Gd$_{\mathrm{Si}}$ in ordered Ge$_{0.25}$Si$_{0.75}$ (P-4m2, No. 115) (ordered alloy, Wyckoff 2g, site coordination 2 Si + 2 Ge, d$_{avg}$ = 2.38 Å) was studied in HSE06 (remark: a charge may not be stable; this method missed its lab check on levels), where its zero-phonon transition energy for electron capture by the q = 0 defect equals 0.48 eV.
Within DD-RSH-CAM, Hf$_{\mathrm{Mo}}$ in rhombohedral MoS$_2$ is found to have a zero-phonon transition energy for electron capture by the q = -1 defect of 0.80 eV, a relaxation energy for electron capture in charge state -1 of 0.03 eV, a free-to-bound emission peak (radiative electron capture, initial q = -1) of 0.77 eV and a full width at half maximum of the emission band at 300 K for electron capture at charge -1 of 0.08 eV.
Interstitial Mg in α-quartz SiO2 (P3221) was studied in r²SCAN with HSE06 band edges (remark: a lower state may be missing), where its ZPL energy for hole capture by the 0 charge state equals 5.16 eV, its d$_{FC}$ (hole capture, initial charge state 0) equals 2.76 eV, its average vibrational quantum for hole capture by a center of charge 0 equals 61 meV, its classical NMP hole-capture barrier (initial charge state 0) equals 0.52 eV and its free-to-bound emission linewidth at 300 K (hole capture in charge state 0) equals 1.06 eV.
Within HSE06, Na on Ca's site in CaF2 (Fm-3m) (remark: a lower state may be missing; not checked against measurements) is found to have a zero-phonon transition energy for electron capture by the q = 0 defect of 8.20 eV, a relaxation energy for electron capture in charge state 0 of 3.42 eV, an average phonon energy ⟨ħω⟩ for electron trapping at a defect of charge 0 of 55 meV, a lower bound on the HR factor for electron capture at charge 0 of 62.0, a classical barrier for nonradiative electron capture in the 0 charge state of 1.68 eV and a free-to-bound emission peak (radiative electron capture, initial q = 0) of 4.79 eV.
Within DD-RSH-CAM, Sb on W's site in 2H-WSe2 (P63/mmc) (remark: this method missed its lab check on levels) is found to have a zero-phonon transition energy for electron capture by the q = 0 defect of 0.96 eV, a relaxation energy for electron capture in charge state 0 of 0.05 eV, a free-to-bound emission peak (radiative electron capture, initial q = 0) of 0.91 eV and a full width at half maximum of the emission band at 300 K for electron capture at charge 0 of 0.12 eV.
Within DD-RSH-CAM, C$_{\mathrm{i}}$ in ordered Ga$_{0.125}$Al$_{0.875}$N (Cm, No. 8) (alloy with ordered site occupancies) (remark: a lower state may be missing; this method missed its lab check on levels) is found to have a zero-phonon transition energy for electron capture by the q = +2 defect of 3.33 eV, a relaxation energy for electron capture in charge state +2 of 1.48 eV, a free-to-bound emission peak (radiative electron capture, initial q = +2) of 1.85 eV and a full width at half maximum of the emission band at 300 K for electron capture at charge +2 of 1.02 eV.
Re on Hf's site in monoclinic HfO2 (P21/c) was studied in r²SCAN with HSE06 band edges, where its ZPL energy for hole capture by the 0 charge state equals 2.93 eV, its d$_{FC}$ (hole capture, initial charge state 0) equals 1.30 eV, its average vibrational quantum for hole capture by a center of charge 0 equals 50 meV, its lower-bound estimate of the Huang–Rhys parameter S for hole trapping in charge state 0 equals 25.8, its classical NMP hole-capture barrier (initial charge state 0) equals 0.51 eV and its free-to-bound emission linewidth at 300 K (hole capture in charge state 0) equals 0.70 eV.
Within DD-RSH-CAM, Mo$_{\mathrm{Zr}}$ in ordered PbZr$_{0.5}$Ti$_{0.5}$O$_3$ (R3m, No. 160) is found to have a ZPL energy for hole capture by the +1 charge state of 2.36 eV, a d$_{FC}$ (hole capture, initial charge state +1) of 1.30 eV, an average vibrational quantum for hole capture by a center of charge +1 of 71 meV, a classical NMP hole-capture barrier (initial charge state +1) of 0.22 eV, a vertical emission energy for radiative hole capture by the +1 state of 1.06 eV and a free-to-bound emission linewidth at 300 K (hole capture in charge state +1) of 0.76 eV.
Within DD-RSH-CAM, Co$_{\mathrm{i}}$ in B$_4$C (Cm, No. 8) (remark: a lower state may be missing; this method missed its lab check on levels) is found to have a ZPL energy for hole capture by the 0 charge state of 2.47 eV, a d$_{FC}$ (hole capture, initial charge state 0) of 0.46 eV, an average vibrational quantum for hole capture by a center of charge 0 of 76 meV, a lower-bound estimate of the Huang–Rhys parameter S for hole trapping in charge state 0 of 6.0, a classical NMP hole-capture barrier (initial charge state 0) of 2.21 eV and a vertical emission energy for radiative hole capture by the 0 state of 2.02 eV.
Within HSE06, C$_{\mathrm{i}}$ in 2H-MoSe$_2$ (remark: a lower state may be missing; this method missed its lab check on levels) is found to have a ZPL energy for hole capture by the -1 charge state of 0.84 eV, a d$_{FC}$ (hole capture, initial charge state -1) of 0.53 eV, an average vibrational quantum for hole capture by a center of charge -1 of 22 meV, a lower-bound estimate of the Huang–Rhys parameter S for hole trapping in charge state -1 of 24.7 and a classical NMP hole-capture barrier (initial charge state -1) of 0.04 eV.
Within DD-RSH-CAM, Cr$_{\mathrm{Al}}$ in ordered In$_{0.125}$Al$_{0.875}$N (Cm, No. 8) (chemically ordered alloy, 4b site, 4 N neighbors, mean bond length 1.89 Å) (remark: this method missed its lab check on levels) is found to have a zero-phonon transition energy for electron capture by the q = +1 defect of 3.01 eV, a relaxation energy for electron capture in charge state +1 of 1.01 eV, an average phonon energy ⟨ħω⟩ for electron trapping at a defect of charge +1 of 94 meV, a lower bound on the HR factor for electron capture at charge +1 of 10.8, a classical barrier for nonradiative electron capture in the +1 charge state of 0.98 eV and a free-to-bound emission peak (radiative electron capture, initial q = +1) of 1.99 eV.
Ge on Se's site in γ-InSe (R3m) (on the 3a site with 3 In neighbours at a mean 2.65 Å) was studied in DD-RSH-CAM, where its ZPL energy for hole capture by the -1 charge state equals 0.77 eV, its d$_{FC}$ (hole capture, initial charge state -1) equals 0.24 eV, its average vibrational quantum for hole capture by a center of charge -1 equals 12 meV, its lower-bound estimate of the Huang–Rhys parameter S for hole trapping in charge state -1 equals 19.7, its classical NMP hole-capture barrier (initial charge state -1) equals 0.30 eV and its vertical emission energy for radiative hole capture by the -1 state equals 0.54 eV.
Ir$_{\mathrm{Zr}}$ in ferroelectric orthorhombic ZrO$_2$ was studied in r²SCAN with HSE06 band edges, where its zero-phonon transition energy for electron capture by the q = 0 defect equals 2.85 eV, its relaxation energy for electron capture in charge state 0 equals 0.88 eV, its average phonon energy ⟨ħω⟩ for electron trapping at a defect of charge 0 equals 70 meV, its lower bound on the HR factor for electron capture at charge 0 equals 12.6, its classical barrier for nonradiative electron capture in the 0 charge state equals 1.10 eV and its full width at half maximum of the emission band at 300 K for electron capture at charge 0 equals 0.62 eV.
Fe$_{\mathrm{i}}$ in diamond cubic Si was studied in DD-RSH-CAM (remark: a lower state may be missing; a less sure level; not converged with the cell's size; a charge may not be stable; this method missed its lab check on levels), where its zero-phonon transition energy for electron capture by the q = +2 defect equals 0.87 eV, its relaxation energy for electron capture in charge state +2 equals 0.06 eV, its free-to-bound emission peak (radiative electron capture, initial q = +2) equals 0.81 eV and its full width at half maximum of the emission band at 300 K for electron capture at charge +2 equals 0.13 eV.
Within r²SCAN with HSE06 band edges, interstitial Pd in 3C-SiC (F-43m) (remark: a lower state may be missing) is found to have a ZPL energy for hole capture by the 0 charge state of 1.13 eV, a d$_{FC}$ (hole capture, initial charge state 0) of 0.68 eV, an average vibrational quantum for hole capture by a center of charge 0 of 34 meV, a lower-bound estimate of the Huang–Rhys parameter S for hole trapping in charge state 0 of 19.8 and a classical NMP hole-capture barrier (initial charge state 0) of 0.07 eV.
O$_{\mathrm{i}}$ in wurtzite AlN was studied in HSE06 (remark: a lower state may be missing; this method missed its lab check on levels), where its zero-phonon transition energy for electron capture by the q = +1 defect equals 4.50 eV, its relaxation energy for electron capture in charge state +1 equals 1.33 eV, its average phonon energy ⟨ħω⟩ for electron trapping at a defect of charge +1 equals 83 meV, its lower bound on the HR factor for electron capture at charge +1 equals 16.1, its classical barrier for nonradiative electron capture in the +1 charge state equals 1.89 eV and its free-to-bound emission peak (radiative electron capture, initial q = +1) equals 3.17 eV.
As on Ti's site in rutile TiO2 (P42/mnm) was studied in DD-RSH-CAM (remark: a charge may not be stable; this method missed its lab check on levels), where its ZPL energy for hole capture by the 0 charge state equals 3.25 eV, its d$_{FC}$ (hole capture, initial charge state 0) equals 1.01 eV, its average vibrational quantum for hole capture by a center of charge 0 equals 80 meV, its lower-bound estimate of the Huang–Rhys parameter S for hole trapping in charge state 0 equals 12.7, its classical NMP hole-capture barrier (initial charge state 0) equals 1.24 eV and its vertical emission energy for radiative hole capture by the 0 state equals 2.24 eV.
Within HSE06, Cu$_{\mathrm{i}}$ in A-La$_2$O$_3$ (remark: a lower state may be missing; this method missed its lab check on levels) is found to have a zero-phonon transition energy for electron capture by the q = +2 defect of 3.94 eV, a relaxation energy for electron capture in charge state +2 of 1.91 eV, an average phonon energy ⟨ħω⟩ for electron trapping at a defect of charge +2 of 43 meV, a classical barrier for nonradiative electron capture in the +2 charge state of 0.54 eV, a free-to-bound emission peak (radiative electron capture, initial q = +2) of 2.03 eV and a full width at half maximum of the emission band at 300 K for electron capture at charge +2 of 0.82 eV.
Within r²SCAN with HSE06 band edges, As$_{\mathrm{Al}}$ in Al$_7$BN$_8$ (Cm, No. 8) (chemically ordered alloy, 4b site, 4 N neighbors, mean bond length 1.90 Å) is found to have a ZPL energy for hole capture by the 0 charge state of 2.87 eV, a d$_{FC}$ (hole capture, initial charge state 0) of 0.97 eV, an average vibrational quantum for hole capture by a center of charge 0 of 76 meV, a lower-bound estimate of the Huang–Rhys parameter S for hole trapping in charge state 0 of 12.8, a classical NMP hole-capture barrier (initial charge state 0) of 0.94 eV and a free-to-bound emission linewidth at 300 K (hole capture in charge state 0) of 0.67 eV.
C on Sc's site in ScAl7N8 (Cm) (an ordered alloy) was studied in r²SCAN with HSE06 band edges (remark: a charge may not be stable; this method missed its lab check on levels), where its ZPL energy for hole capture by the 0 charge state equals 4.17 eV, its d$_{FC}$ (hole capture, initial charge state 0) equals 1.22 eV, its average vibrational quantum for hole capture by a center of charge 0 equals 66 meV, its lower-bound estimate of the Huang–Rhys parameter S for hole trapping in charge state 0 equals 18.6, its classical NMP hole-capture barrier (initial charge state 0) equals 1.78 eV and its free-to-bound emission linewidth at 300 K (hole capture in charge state 0) equals 0.72 eV.
As$_{\mathrm{O}}$ in ZnInGaO$_4$ (R3m, No. 160) (substitutional site 3a, first coordination shell 1 × Ga and 3 × Zn, average site-to-neighbour distance 1.98 Å) was studied in DD-RSH-CAM (remark: this method missed its lab check on levels), where its ZPL energy for hole capture by the -1 charge state equals 3.54 eV, its d$_{FC}$ (hole capture, initial charge state -1) equals 0.75 eV, its average vibrational quantum for hole capture by a center of charge -1 equals 54 meV, its lower-bound estimate of the Huang–Rhys parameter S for hole trapping in charge state -1 equals 13.9, its classical NMP hole-capture barrier (initial charge state -1) equals 2.59 eV and its vertical emission energy for radiative hole capture by the -1 state equals 2.79 eV.
Within DD-RSH-CAM, Fe$_{\mathrm{i}}$ in FeSi-type RuSi (P2$_1$3, No. 198) (remark: an unsure finite-size correction; a lower state may be missing; a charge may not be stable; this method missed its lab check on levels) is found to have a ZPL energy for hole capture by the -1 charge state of 0.32 eV, a d$_{FC}$ (hole capture, initial charge state -1) of 0.08 eV, a vertical emission energy for radiative hole capture by the -1 state of 0.23 eV and a free-to-bound emission linewidth at 300 K (hole capture in charge state -1) of 0.15 eV.
Mo$_{\mathrm{i}}$ in zinc-blende CdS (F-43m, No. 216) was studied in DD-RSH-CAM (remark: a lower state may be missing; this method missed its lab check on levels), where its ZPL energy for hole capture by the +2 charge state equals 1.35 eV, its d$_{FC}$ (hole capture, initial charge state +2) equals 1.10 eV, its average vibrational quantum for hole capture by a center of charge +2 equals 18 meV, its lower-bound estimate of the Huang–Rhys parameter S for hole trapping in charge state +2 equals 60.3 and its classical NMP hole-capture barrier (initial charge state +2) equals 0.01 eV.
C$_{\mathrm{i}}$ in tungstenite (WS$_2$) (P6$_3$/mmc, No. 194) was studied in DD-RSH-CAM (remark: a lower state may be missing; this method missed its lab check on levels), where its zero-phonon transition energy for electron capture by the q = 0 defect equals 0.90 eV, its relaxation energy for electron capture in charge state 0 equals 0.49 eV, its average phonon energy ⟨ħω⟩ for electron trapping at a defect of charge 0 equals 28 meV, its lower bound on the HR factor for electron capture at charge 0 equals 17.8, its classical barrier for nonradiative electron capture in the 0 charge state equals 0.09 eV and its free-to-bound emission peak (radiative electron capture, initial q = 0) equals 0.41 eV.